Computed values

1. MgTi2FeIr2Ga2 (space group P-4m2), 193Ir Mössbauer spectrum: r2SCAN ⟨δ⟩ relative to Ir metal 0.73 mm/s
2. Ir4TiLa2Ge3 (space group P-4m2), 193Ir nuclear gamma resonance (NGR) spectrum: r2SCAN ⟨δ⟩ relative to Ir metal 0.41 mm/s
3. Ga4Ir5Mn (space group P4/mmm), 193Ir nuclear gamma resonance (NGR) spectrum: r2SCAN ⟨δ⟩ relative to Ir metal -1.06 mm/s
4. PtIr2Ni (space group I-4m2), 193Ir nuclear gamma resonance (NGR) spectrum: r2SCAN ⟨δ⟩ relative to Ir metal 0.08 mm/s
5. IrRu2O6 (space group P321), 193Ir nuclear gamma resonance (NGR) spectrum: r2SCAN ⟨δ⟩ relative to Ir metal -0.97 mm/s
6. IrScY (space group P-62m), 193Ir nuclear gamma resonance (NGR) spectrum: r2SCAN ⟨δ⟩ relative to Ir metal 2.34 mm/s
7. Ir6FeMn (space group P4/mmm), 193Ir nuclear gamma resonance (NGR) spectrum: r2SCAN ⟨δ⟩ relative to Ir metal 0.41 mm/s
8. Ir4FeMn3 (space group Pmmm), 193Ir nuclear gamma resonance (NGR) spectrum: r2SCAN ⟨δ⟩ relative to Ir metal 0.66 mm/s
9. Ir4NiY2P3 (space group P-4m2), 193Ir nuclear gamma resonance (NGR) spectrum: r2SCAN ⟨δ⟩ relative to Ir metal 0.08 mm/s
10. Ga3Ir4ZrY2 (space group P-4m2), 193Ir nuclear gamma resonance (NGR) spectrum: r2SCAN ⟨δ⟩ relative to Ir metal 0.78 mm/s
11. ordered Ta0.8Nb0.2Ir (space group P4/mmm), 193Ir nuclear gamma resonance (NGR) spectrum: r2SCAN ⟨δ⟩ relative to Ir metal 0.95 mm/s
12. IrCo2Y6 (space group C2/m), 193Ir nuclear gamma resonance (NGR) spectrum: r2SCAN ⟨δ⟩ relative to Ir metal 1.61 mm/s
13. VMn3Ir4 (space group Pmmm), 193Ir Mössbauer spectrum: r2SCAN ⟨δ⟩ relative to Ir metal 0.83 mm/s
14. FeIr5Al4 (space group P4/mmm), 193Ir Mössbauer spectrum: r2SCAN ⟨δ⟩ relative to Ir metal -0.42 mm/s
15. MnFe4Ir15 (space group P4/mmm), 193Ir Mössbauer spectrum: r2SCAN ⟨δ⟩ relative to Ir metal 0.40 mm/s
16. Ir4Y3P4 (space group Immm), 193Ir nuclear gamma resonance (NGR) spectrum: r2SCAN ⟨δ⟩ relative to Ir metal -0.07 mm/s